Calculated properties

magnesium molybdate (space group C2/c, #15), electron carriers by HSE06 with spin–orbit coupling -> Seebeck coefficient at 900 K (doping 1e+18 per cm³) -745 μV/K, Seebeck coefficient at 900 K (doping 1e+19 per cm³) -547 μV/K, Seebeck coefficient at 900 K (doping 1e+20 per cm³) -349 μV/K, Seebeck coefficient at 900 K (doping 1e+21 per cm³) -160 μV/K
In2GeTe4 (space group I-42m, #121), hole-type charge carriers by HSE06 with spin–orbit coupling -> Seebeck coefficient at 900 K (doping 1e+18 per cm³) -66 μV/K, Seebeck coefficient at 900 K (doping 1e+19 per cm³) 13 μV/K, Seebeck coefficient at 900 K (doping 1e+20 per cm³) 242 μV/K, Seebeck coefficient at 900 K (doping 1e+21 per cm³) 92 μV/K
TiBe (space group Pm-3m), electrons by HSE06 with spin–orbit coupling -> Seebeck coefficient at 900 K (doping 1e+18 per cm³) 30 μV/K, Seebeck coefficient at 900 K (doping 1e+19 per cm³) 30 μV/K, Seebeck coefficient at 900 K (doping 1e+20 per cm³) 29 μV/K, Seebeck coefficient at 900 K (doping 1e+21 per cm³) 3 μV/K
Ba8ZrTi7O24 (space group I4mm, #107), hole-type charge carriers by HSE06 with spin–orbit coupling -> Seebeck coefficient at 900 K (doping 1e+18 per cm³) 753 μV/K, Seebeck coefficient at 900 K (doping 1e+19 per cm³) 555 μV/K, Seebeck coefficient at 900 K (doping 1e+20 per cm³) 357 μV/K, Seebeck coefficient at 900 K (doping 1e+21 per cm³) 164 μV/K
SrZn(CN2)2 (space group Cmcm), holes by HSE06 with spin–orbit coupling -> Seebeck coefficient at 900 K (doping 1e+18 per cm³) 740 μV/K, Seebeck coefficient at 900 K (doping 1e+19 per cm³) 542 μV/K, Seebeck coefficient at 900 K (doping 1e+20 per cm³) 345 μV/K, Seebeck coefficient at 900 K (doping 1e+21 per cm³) 161 μV/K
zinc diarsenide (space group P21/c, #14), hole-type charge carriers by r²SCAN with spin–orbit coupling (remark: The undoped crystal's own electrons and holes change the coefficient by 10 μV/K or more up to 10¹⁸ per cm³ at 600 K and up to 10¹⁹ at 900 K, and the second set's often at heavier doping and lower temperature too. Those values hang on the gap, and on giving electrons and holes the same relaxation time. r2SCAN usually makes a gap too narrow. HSE06 gives these bands a gap of 0.91 eV) -> Seebeck coefficient at 900 K (doping 1e+18 per cm³) 55 μV/K, Seebeck coefficient at 900 K (doping 1e+19 per cm³) 358 μV/K, Seebeck coefficient at 900 K (doping 1e+20 per cm³) 218 μV/K, Seebeck coefficient at 900 K (doping 1e+21 per cm³) 74 μV/K
Ca3B2S6 (space group C2/c, #15), electron carriers by HSE06 with spin–orbit coupling -> Seebeck coefficient at 900 K (doping 1e+18 per cm³) -753 μV/K, Seebeck coefficient at 900 K (doping 1e+19 per cm³) -554 μV/K, Seebeck coefficient at 900 K (doping 1e+20 per cm³) -356 μV/K, Seebeck coefficient at 900 K (doping 1e+21 per cm³) -161 μV/K
KNaSO4 (space group P3m1), electrons by r²SCAN with spin–orbit coupling -> Seebeck coefficient at 900 K (doping 1e+18 per cm³) -560 μV/K, Seebeck coefficient at 900 K (doping 1e+19 per cm³) -364 μV/K, Seebeck coefficient at 900 K (doping 1e+20 per cm³) -177 μV/K
CaGa2SnO6 (space group R-3), holes by r²SCAN with spin–orbit coupling -> Seebeck coefficient at 900 K (doping 1e+18 per cm³) 929 μV/K, Seebeck coefficient at 900 K (doping 1e+19 per cm³) 730 μV/K, Seebeck coefficient at 900 K (doping 1e+20 per cm³) 532 μV/K, Seebeck coefficient at 900 K (doping 1e+21 per cm³) 334 μV/K
NaLa2(CO3)3F (space group P-6m2), electrons by r²SCAN with spin–orbit coupling (remark: The electrons are so heavy that they may hop rather than move in bands, which the calculation assumes) -> Seebeck coefficient at 900 K (doping 1e+18 per cm³) -828 μV/K, Seebeck coefficient at 900 K (doping 1e+19 per cm³) -629 μV/K, Seebeck coefficient at 900 K (doping 1e+20 per cm³) -431 μV/K, Seebeck coefficient at 900 K (doping 1e+21 per cm³) -236 μV/K
Y3Ag3TeS8 (space group R-3m, #166), hole-type charge carriers by r²SCAN with spin–orbit coupling -> Seebeck coefficient at 900 K (doping 1e+18 per cm³) 735 μV/K, Seebeck coefficient at 900 K (doping 1e+19 per cm³) 537 μV/K, Seebeck coefficient at 900 K (doping 1e+20 per cm³) 342 μV/K, Seebeck coefficient at 900 K (doping 1e+21 per cm³) 170 μV/K
tetragonal arsenic pentoxide, hole-type charge carriers by HSE06 with spin–orbit coupling (remark: The holes are so heavy that they may hop rather than move in bands, which the calculation assumes) -> Seebeck coefficient at 900 K (doping 1e+18 per cm³) 800 μV/K, Seebeck coefficient at 900 K (doping 1e+19 per cm³) 602 μV/K, Seebeck coefficient at 900 K (doping 1e+20 per cm³) 404 μV/K, Seebeck coefficient at 900 K (doping 1e+21 per cm³) 206 μV/K
ordered In0.5Al0.5Sb (space group P-4m2, #115), hole-type charge carriers by HSE06 with spin–orbit coupling -> Seebeck coefficient at 900 K (doping 1e+18 per cm³) 566 μV/K, Seebeck coefficient at 900 K (doping 1e+19 per cm³) 377 μV/K, Seebeck coefficient at 900 K (doping 1e+20 per cm³) 199 μV/K, Seebeck coefficient at 900 K (doping 1e+21 per cm³) 78 μV/K
SrCaAgBi (space group F-43m, #216), hole-type charge carriers by r²SCAN with spin–orbit coupling (remark: The undoped crystal's own electrons and holes change the coefficient by 10 μV/K or more up to 10¹⁹ per cm³ at 300 K, up to 10²⁰ at 600 K and up to 10²⁰ at 900 K, and the second set's often at heavier doping and lower temperature too. Those values, of which some even have their sign reversed, hang on the gap, and on giving electrons and holes the same relaxation time. r2SCAN usually makes a gap too narrow. HSE06 gives these bands a gap of 0.05 eV) -> Seebeck coefficient at 900 K (doping 1e+18 per cm³) -29 μV/K, Seebeck coefficient at 900 K (doping 1e+19 per cm³) -21 μV/K, Seebeck coefficient at 900 K (doping 1e+20 per cm³) 48 μV/K, Seebeck coefficient at 900 K (doping 1e+21 per cm³) 89 μV/K
Ag2HgGeTe4 (space group I-4), electrons by r²SCAN with spin–orbit coupling (remark: The undoped crystal's own electrons and holes change the coefficient by 10 μV/K or more up to 10¹⁸ per cm³ at 300 K, up to 10¹⁹ at 600 K and up to 10²⁰ at 900 K, and the second set's often at heavier doping and lower temperature too. Those values hang on the gap, and on giving electrons and holes the same relaxation time. r2SCAN usually makes a gap too narrow. HSE06 gives these bands a gap of 0.33 eV) -> Seebeck coefficient at 900 K (doping 1e+18 per cm³) -54 μV/K, Seebeck coefficient at 900 K (doping 1e+19 per cm³) -96 μV/K, Seebeck coefficient at 900 K (doping 1e+20 per cm³) -160 μV/K
sulvanite copper niobium selenide, hole-type charge carriers by HSE06 with spin–orbit coupling -> Seebeck coefficient at 900 K (doping 1e+18 per cm³) 708 μV/K, Seebeck coefficient at 900 K (doping 1e+19 per cm³) 510 μV/K, Seebeck coefficient at 900 K (doping 1e+20 per cm³) 316 μV/K, Seebeck coefficient at 900 K (doping 1e+21 per cm³) 142 μV/K
Sr5Bi2OS (space group P4/mmm, #123), electron carriers by r²SCAN with spin–orbit coupling (remark: The undoped crystal's own electrons and holes change the coefficient by 10 μV/K or more up to 10¹⁸ per cm³ at 900 K, and the second set's often at heavier doping and lower temperature too. Those values hang on the gap, and on giving electrons and holes the same relaxation time. r2SCAN usually makes a gap too narrow. HSE06 gives these bands a gap of 0.90 eV) -> Seebeck coefficient at 900 K (doping 1e+18 per cm³) -408 μV/K, Seebeck coefficient at 900 K (doping 1e+19 per cm³) -356 μV/K, Seebeck coefficient at 900 K (doping 1e+20 per cm³) -191 μV/K, Seebeck coefficient at 900 K (doping 1e+21 per cm³) -97 μV/K
Bi6MoO12 (space group R-3), electrons by r²SCAN with spin–orbit coupling -> Seebeck coefficient at 900 K (doping 1e+18 per cm³) -756 μV/K, Seebeck coefficient at 900 K (doping 1e+19 per cm³) -557 μV/K, Seebeck coefficient at 900 K (doping 1e+20 per cm³) -361 μV/K, Seebeck coefficient at 900 K (doping 1e+21 per cm³) -172 μV/K
Ag2Ta4O11 (space group R-3c, #167), electron carriers by HSE06 with spin–orbit coupling -> Seebeck coefficient at 900 K (doping 1e+18 per cm³) -714 μV/K, Seebeck coefficient at 900 K (doping 1e+19 per cm³) -516 μV/K, Seebeck coefficient at 900 K (doping 1e+20 per cm³) -322 μV/K, Seebeck coefficient at 900 K (doping 1e+21 per cm³) -141 μV/K
barium metaniobate (space group Pbam, #55), electron carriers by r²SCAN with spin–orbit coupling -> Seebeck coefficient at 900 K (doping 1e+18 per cm³) -746 μV/K, Seebeck coefficient at 900 K (doping 1e+19 per cm³) -548 μV/K, Seebeck coefficient at 900 K (doping 1e+20 per cm³) -353 μV/K, Seebeck coefficient at 900 K (doping 1e+21 per cm³) -176 μV/K
Ba2TaO3N (space group Cmcm, #63), hole-type charge carriers by HSE06 with spin–orbit coupling -> Seebeck coefficient at 900 K (doping 1e+18 per cm³) 626 μV/K, Seebeck coefficient at 900 K (doping 1e+19 per cm³) 427 μV/K, Seebeck coefficient at 900 K (doping 1e+20 per cm³) 230 μV/K, Seebeck coefficient at 900 K (doping 1e+21 per cm³) 61 μV/K
cinnabar-type mercury selenide (space group P3221, #154), electron carriers by r²SCAN with spin–orbit coupling (remark: The undoped crystal's own electrons and holes change the coefficient by 10 μV/K or more up to 10¹⁸ per cm³ at 900 K, and the second set's often at heavier doping and lower temperature too. Those values hang on the gap, and on giving electrons and holes the same relaxation time. r2SCAN usually makes a gap too narrow. HSE06 gives these bands a gap of 1.40 eV) -> Seebeck coefficient at 900 K (doping 1e+18 per cm³) -524 μV/K, Seebeck coefficient at 900 K (doping 1e+19 per cm³) -351 μV/K, Seebeck coefficient at 900 K (doping 1e+20 per cm³) -167 μV/K
CaLaAl3O7 (space group P21, #4), hole-type charge carriers by HSE06 with spin–orbit coupling (remark: The holes are so heavy that they may hop rather than move in bands, which the calculation assumes) -> Seebeck coefficient at 900 K (doping 1e+18 per cm³) 833 μV/K, Seebeck coefficient at 900 K (doping 1e+19 per cm³) 634 μV/K, Seebeck coefficient at 900 K (doping 1e+20 per cm³) 436 μV/K, Seebeck coefficient at 900 K (doping 1e+21 per cm³) 240 μV/K
BaSrGeO4 (space group P212121, #19), hole-type charge carriers by r²SCAN with spin–orbit coupling (remark: The holes are so heavy that they may hop rather than move in bands, which the calculation assumes) -> Seebeck coefficient at 900 K (doping 1e+18 per cm³) 859 μV/K, Seebeck coefficient at 900 K (doping 1e+19 per cm³) 660 μV/K, Seebeck coefficient at 900 K (doping 1e+20 per cm³) 462 μV/K, Seebeck coefficient at 900 K (doping 1e+21 per cm³) 266 μV/K
rhombohedral calcium uranate, electron carriers by HSE06 with spin–orbit coupling (remark: The electrons are so heavy that they may hop rather than move in bands, which the calculation assumes) -> Seebeck coefficient at 900 K (doping 1e+18 per cm³) -876 μV/K, Seebeck coefficient at 900 K (doping 1e+19 per cm³) -678 μV/K, Seebeck coefficient at 900 K (doping 1e+20 per cm³) -479 μV/K, Seebeck coefficient at 900 K (doping 1e+21 per cm³) -280 μV/K
AgInSeS (space group Cc), holes by HSE06 with spin–orbit coupling -> Seebeck coefficient at 900 K (doping 1e+18 per cm³) 697 μV/K, Seebeck coefficient at 900 K (doping 1e+19 per cm³) 501 μV/K, Seebeck coefficient at 900 K (doping 1e+20 per cm³) 311 μV/K, Seebeck coefficient at 900 K (doping 1e+21 per cm³) 151 μV/K
titanium disulfide (space group P63mc, #186), electron carriers by r²SCAN with spin–orbit coupling (remark: The undoped crystal's own electrons and holes change the coefficient by 10 μV/K or more up to 10¹⁹ per cm³ at 300 K, up to 10²⁰ at 600 K and up to 10²¹ at 900 K, and the second set's often at heavier doping and lower temperature too. Those values, of which some even have their sign reversed, hang on the gap, and on giving electrons and holes the same relaxation time. r2SCAN usually makes a gap too narrow. HSE06 gives these bands a gap of 0.68 eV) -> Seebeck coefficient at 900 K (doping 1e+18 per cm³) 58 μV/K, Seebeck coefficient at 900 K (doping 1e+19 per cm³) 47 μV/K, Seebeck coefficient at 900 K (doping 1e+20 per cm³) -75 μV/K, Seebeck coefficient at 900 K (doping 1e+21 per cm³) -194 μV/K
ordered Sr0.5Ca0.5O (space group R-3m, #166), hole-type charge carriers by HSE06 with spin–orbit coupling -> Seebeck coefficient at 900 K (doping 1e+18 per cm³) 850 μV/K, Seebeck coefficient at 900 K (doping 1e+19 per cm³) 652 μV/K, Seebeck coefficient at 900 K (doping 1e+20 per cm³) 455 μV/K, Seebeck coefficient at 900 K (doping 1e+21 per cm³) 265 μV/K
silver titanate (space group C2/c, #15), hole-type charge carriers by r²SCAN with spin–orbit coupling (remark: The holes are so heavy that they may hop rather than move in bands, which the calculation assumes) -> Seebeck coefficient at 900 K (doping 1e+18 per cm³) 817 μV/K, Seebeck coefficient at 900 K (doping 1e+19 per cm³) 625 μV/K, Seebeck coefficient at 900 K (doping 1e+20 per cm³) 427 μV/K, Seebeck coefficient at 900 K (doping 1e+21 per cm³) 229 μV/K
Ca3As2P (space group P-62m, #189), electron carriers by r²SCAN with spin–orbit coupling (remark: The undoped crystal's own electrons and holes change the coefficient by 10 μV/K or more up to 10¹⁹ per cm³ at 300 K, up to 10¹⁹ at 600 K and up to 10²⁰ at 900 K, and the second set's often at heavier doping and lower temperature too. Those values hang on the gap, and on giving electrons and holes the same relaxation time. r2SCAN usually makes a gap too narrow. HSE06 gives these bands a gap of 0.37 eV) -> Seebeck coefficient at 900 K (doping 1e+18 per cm³) -155 μV/K, Seebeck coefficient at 900 K (doping 1e+19 per cm³) -169 μV/K, Seebeck coefficient at 900 K (doping 1e+20 per cm³) -202 μV/K, Seebeck coefficient at 900 K (doping 1e+21 per cm³) -77 μV/K
AgCu2TaSe4 (space group P-42m), electrons by HSE06 with spin–orbit coupling -> Seebeck coefficient at 900 K (doping 1e+18 per cm³) -717 μV/K, Seebeck coefficient at 900 K (doping 1e+19 per cm³) -519 μV/K, Seebeck coefficient at 900 K (doping 1e+20 per cm³) -324 μV/K, Seebeck coefficient at 900 K (doping 1e+21 per cm³) -145 μV/K
Cd2OS (space group Cmc21, #36), electron carriers by r²SCAN with spin–orbit coupling (remark: The undoped crystal's own electrons and holes change the coefficient by 10 μV/K or more up to 10¹⁸ per cm³ at 600 K and up to 10¹⁹ at 900 K, and the second set's often at heavier doping and lower temperature too. Those values hang on the gap, and on giving electrons and holes the same relaxation time. r2SCAN usually makes a gap too narrow. HSE06 gives these bands a gap of 1.06 eV) -> Seebeck coefficient at 900 K (doping 1e+18 per cm³) -169 μV/K, Seebeck coefficient at 900 K (doping 1e+19 per cm³) -183 μV/K, Seebeck coefficient at 900 K (doping 1e+20 per cm³) -72 μV/K